Simulation summary

## InSc$_{2}$N$_{3}$ [Immm], +2.4% biaxial strain in the (001) plane, other dimensions held
PET-OMAD-S (machine-learned potential) results
lowest optical phonon frequency at Γ (imaginary shown as negative): 130.7 cm-1